DFT results

When tetragonal Mo10 P1 Si5 [I422, No. 97] is calculated with DFT-r2SCAN, the density of states within about 0.4 eV of the Fermi energy is 0.666 states/eV per atom.

When a neutral O vacancy in Y6In2NO [Fm-3m] (40-atom cell) is calculated with DFT-PBEsol, the density of states within about 0.4 eV of the Fermi energy is 0.525 states/eV per atom.

When a Pd-for-Cu substitution (site 4 of 5) in orthorhombic Cu10 Mg1 Sr1 [Pmmm, No. 47] (substituted fraction x = 1/40) is calculated with DFT-HSE06, the density of states within about 0.4 eV of the Fermi energy is 0.278 states/eV per atom.

When As substituting for Sb (5-fold site) in La2PtNi4Sb3 [C222] (1 in 9) is calculated with DFT-HSE06, the density of states within about 0.4 eV of the Fermi energy is 0.432 states/eV per atom.

When neutral antisite Ag on the Rh sublattice (site 2 of 3) in tetragonal Ag1 Rh4 Sn3 Sr2 [P-4m2, No. 115] (supercell of 30 atoms) is calculated with WC, the density of states within about 0.4 eV of the Fermi energy is 0.535 states/eV per atom.

We ran DFT-r2SCAN on an As-for-Cu substitution in tetragonal SrCuO2 (substituted fraction x = 1/8) and found that its density of states within about 0.4 eV of the Fermi energy is 0.186 states/eV per atom.

We ran HSE12 on cubic Cu1 Ni4 Se8 [F-43m, No. 216] and found that its density of states within about 0.4 eV of the Fermi energy is 0.363 states/eV per atom.

We ran DFT-r2SCAN on neutral H in an interstitial position in rhombohedral Se1 Si3 Te3 Y8 [R-3m, No. 166] (supercell of 30 atoms) and found that its density of states within about 0.4 eV of the Fermi energy is 0.353 states/eV per atom.

When neutral antisite Hf on the Co sublattice in monoclinic Co4 Hf2 Sc1 Si4 [C2/m, No. 12] (supercell of 33 atoms) is calculated with DFT-HSE06, the density of states within about 0.4 eV of the Fermi energy is 0.313 states/eV per atom.

When SrIr2In9 [P6/mmm] is calculated with r2SCAN+D3(BJ)-ATM+SOC, the density of states within about 0.4 eV of the Fermi energy is 0.241 states/eV per atom.

We ran DFT-HSE06 on Ge substituting for Ga in AuGa2Se4 [P-42m] (1 in 8) and found that its density of states within about 0.4 eV of the Fermi energy is 0.373 states/eV per atom.

We ran DFT-HSE06 on an Au-for-Ni substitution in trigonal Al2 Ni1 Ti1 [P3m1, No. 156] (substituted fraction x = 1/9) and found that its density of states within about 0.4 eV of the Fermi energy is 0.500 states/eV per atom.

We ran r2SCAN+SOC on an Y-for-Sc substitution in tetragonal In5 Rh1 Sc1 [P4/mmm, No. 123] (substituted fraction x = 1/4) and found that its density of states within about 0.4 eV of the Fermi energy is 0.321 states/eV per atom.

We ran vdW-DF3-opt2 on orthorhombic ordered SrMg0.25Zn0.75 [Pmm2, No. 25] and found that its density of states within about 0.4 eV of the Fermi energy is 0.925 states/eV per atom.

We ran EV93 on a Ni-for-Cr substitution in trigonal Cr1 N3 Ti1 W1 [P3m1, No. 156] (substituted fraction x = 1/4) and found that its density of states within about 0.4 eV of the Fermi energy is 0.480 states/eV per atom.

We ran HISS on Pd substituting for Rh (next to 5 Rh and 7 Ru) in Ru5Rh7 [P2/m] (1 in 14) and found that its density of states within about 0.4 eV of the Fermi energy is 0.695 states/eV per atom.

We ran DFT (LDA) on orthorhombic Ir1 Nb14 Ta1 [Cmmm, No. 65] and found that its density of states within about 0.4 eV of the Fermi energy is 1.176 states/eV per atom.

When a Bi-for-Nb substitution in cubic F6 Nb1 Pb1 [Fm-3m, No. 225] (substituted fraction x = 1/4) is calculated with DFT-HSE06, the density of states within about 0.4 eV of the Fermi energy is 0.345 states/eV per atom.

We ran PBEsol+SOC on Ru substituting for Fe (site 8 of 8) in Fe8Co5Ni3 [P4mm] (12.5% Ru) and found that its density of states within about 0.4 eV of the Fermi energy is 1.200 states/eV per atom, its total spin moment ms of the cell is 30.73 Bohr magnetons, its maximum atom-resolved spin moment is 2.797 Bohr magnetons and its maximum absolute m_orb over all atomic sites is 0.070 Bohr magnetons.

When a Mn-for-Bi substitution in trigonal Au6 Bi2 Ge1 [P-3, No. 147] (substituted fraction x = 1/6) is calculated with BLYP, the density of states within about 0.4 eV of the Fermi energy is 0.365 states/eV per atom, the spin polarisation near the Fermi level is -5.81 %, the total spin moment ms of the cell is 4.287 Bohr magnetons and the maximum atom-resolved spin moment is 3.975 Bohr magnetons.

When Zr substituting for Ti in Ti2O3 [Immm] (12.5% Zr) is calculated with GFN1-xTB (tight binding), the density of states within about 0.4 eV of the Fermi energy is 1.323 states/eV per atom.

When tetragonal Ag1 La2 Rh4 Sb3 [P-4m2, No. 115] is calculated with DFT-r2SCAN, the density of states within about 0.4 eV of the Fermi energy is 0.580 states/eV per atom.

When a W-for-Nb substitution in tetragonal Ir2 Mg1 Nb2 [P4/mbm, No. 127] (substituted fraction x = 1/12) is calculated with r2SCAN+SOC, the density of states within about 0.4 eV of the Fermi energy is 0.589 states/eV per atom.

When hexagonal ordered Zr0.5Ti0.5As [P63mc, No. 186] is calculated with vdW-DF3-opt2, the density of states within about 0.4 eV of the Fermi energy is 0.461 states/eV per atom.

When a neutral O interstitial in ScCoBN [P4/nmm] (32-atom cell) is calculated with DFT-r2SCAN, the density of states within about 0.4 eV of the Fermi energy is 0.303 states/eV per atom.

We ran r2SCAN+rVV10 on a Sn-for-Bi substitution in triclinic Bi2 Mn1 O8 Pd3 [P-1, No. 2] (substituted fraction x = 1/4) and found that its density of states within about 0.4 eV of the Fermi energy is 0.148 states/eV per atom, its spin polarisation near the Fermi level is 11.31 %, its total spin moment ms of the cell is 5.772 Bohr magnetons and its maximum atom-resolved spin moment is 2.651 Bohr magnetons.

When monoclinic Ag7 Au1 Cu1 Sn2 [Cm, No. 8] is calculated with SG4, the density of states within about 0.4 eV of the Fermi energy is 0.292 states/eV per atom.

When a Pt-for-Co substitution (next to 4 Co, 4 Ru and 4 Ta) in tetragonal Co3 Ru3 Ta2 [P-4m2, No. 115] (substituted fraction x = 1/12) is calculated with HSE12s, the density of states within about 0.4 eV of the Fermi energy is 0.580 states/eV per atom.

We ran HSEsol on tetragonal In2 N1 Sr4 [I41/amd, No. 141] and found that its density of states within about 0.4 eV of the Fermi energy is 0.350 states/eV per atom.

When a neutral vacancy on the La sublattice in tetragonal Fe2 K1 La1 O6 [P4/mmm, No. 123] (supercell of 40 atoms) is calculated with DFT-r2SCAN, the density of states within about 0.4 eV of the Fermi energy is 0.255 states/eV per atom, the spin polarisation near the Fermi level is -10.34 % and the maximum atom-resolved spin moment is 3.144 Bohr magnetons.

We ran DFT-HSE06 on a neutral vacancy on the Si sublattice (site 3 of 6) in monoclinic ordered Sn0.5Si1.5GeC [Pm, No. 6] (supercell of 32 atoms) and found that its density of states within about 0.4 eV of the Fermi energy is 0.117 states/eV per atom.

When monoclinic Bi1 P3 Pd8 [Cm, No. 8] is calculated with DFT-PBEsol, the density of states within about 0.4 eV of the Fermi energy is 0.352 states/eV per atom.